Calculated properties

formula  symmetry  system  method  remark  result
CrN  I4/m  (101) surface, 8.5 Å film  SevenNet-l3i5 (machine-learned potential)  -  surface energy 0.86 J/m²
Li₂HgSiSe₄ (100) surface  I-42m  14.3 Å thin film  r²SCAN  -  electron affinity 4.10 eV
Na₂PdNiO₄  P2/m  substitutional copper impurity at the palladium site, 25% Cu doping  PBEsol+SOC  -  density of states within about 0.4 eV of the Fermi level 0.323 states/eV per atom; net spin moment of the cell 8.321 μB; largest spin moment on one atom 1.267 μB; largest orbital moment on one atom, in size 0.102 μB
CsKC2  Pnma  (010) surface, 5.9 Å film  HSE  -  electron affinity 0.58 eV
La₂FePdO₆  R-3  -  HSE  not the ground state  density of states within about 0.4 eV of the Fermi level 0.173 states/eV per atom; spin polarisation near the Fermi level -100 %; largest spin moment on one atom 3.976 μB
Li₈Pb₃  C2/m  -  HSE  -  density of states within about 0.4 eV of the Fermi level 0.194 states/eV per atom
Zn2Cd2SSe2Te  Amm2  -  Stillinger-Weber (force field)  -  volume 25.8 Å³ per atom
Mg₂SiO₄  I4₁/amd  substitutional niobium impurity at the magnesium site, substitution level 1/8  PET-OMat-S (machine-learned potential)  -  substitution energy 4.32 eV
Ca₄PdAg  P4/mcc  substitutional platinum impurity at the palladium site, substitution level 1/4  r²SCAN  -  density of states within about 0.4 eV of the Fermi level 0.626 states/eV per atom
Mn₂Rh₃Sb (11-20) surface  P-3m1  8.7 Å thin film  HSE  doubtful: it includes the strain energy of another functional's geometry  surface energy 1.58 J/m²
Pb₂CdSeTe₂  Imm2  -  PET-MAD-S 1.6 (machine-learned potential)  -  volume 30.8 Å³ per atom
V2FePt6  P-62m  neutral Pt-on-V antisite, 27-atom cell  GGA-PBEsol  not the ground state  density of states within about 0.4 eV of the Fermi level 0.881 states/eV per atom; spin polarisation near the Fermi level -8.10 %; largest spin moment on one atom 2.882 μB
Ta₂W (001) surface  I4/mmm  14.6 Å thin film  r²SCAN  -  surface energy 2.87 J/m²
tetrataenite (NiFe)  -  substitutional palladium impurity at the iron site, 25% Pd doping  r²SCAN  -  density of states within about 0.4 eV of the Fermi level 0.591 states/eV per atom; spin polarisation near the Fermi level -57.46 %; net spin moment of the cell 12.39 μB; largest spin moment on one atom 3.261 μB
Cr₃Pd₂ (110) surface  I4/mmm  7.8 Å thin film  DFT-LDA  doubtful: it includes the strain energy of another functional's geometry  surface energy 2.50 J/m²
Sc3ZnAl3Si2  P-62m  (10-10) surface, 5.8 Å film  GGA-PBEsol  -  density of states within about 0.2 eV of the Fermi level 0.398 states/eV per atom
Sn₂Te  P2₁/m  -  HSE12s+SOC  -  calculated band gap 0.00 eV
SrCaSn  F-43m  (110) surface, 8.2 Å film  HSE  -  calculated smallest direct gap 0.592 eV
NaSrLaBr₆  P3  neutral bromine-site vacancy (next to 8 Br, 2 La, 1 Na and 1 Sr), calculated in a cell of 27 atoms  r²SCAN  -  net spin moment of the cell 1 μB; largest spin moment on one atom 0.240 μB
La₂Pd₅P₂  P4/mmm  substitutional sulfur impurity at the phosphorus site, substitution level 1/8  r²SCAN  -  substitution energy 0.23 eV
Co₂PtPd (100) surface  P4/nmm  8.0 Å thin film  r²SCAN  -  magnetic moment 1.20 μB per atom
Nb₅Pt₄Cu  P4/mmm  neutral niobium-on-platinum antisite defect (site 1 of 2), calculated in a cell of 40 atoms  rMS-RPBEl  -  density of states within about 0.4 eV of the Fermi level 0.771 states/eV per atom
Zr₆C₅O (010) surface  C2/m  4.9 Å thin film  DFT-LDA  -  density of states within about 0.2 eV of the Fermi level 0.698 states/eV per atom
CdZn₅Se₄Te₂  Cm  substitutional mercury impurity at the zinc site (site 5 of 5), substitution level 1/15  HSE  doubtful: it includes the strain energy of another functional's geometry  substitution energy 1.05 eV